Ti4Pt4Ge3Si [Amm2], Hf substituting for Ti (site 2 of 3), 1 in 8
functional: HSE
calculated widest DOS gap near the Fermi level EF: 1.662 eV
calculated energy of the lowest unoccupied state relative to the highest occupied state: 1.662 eV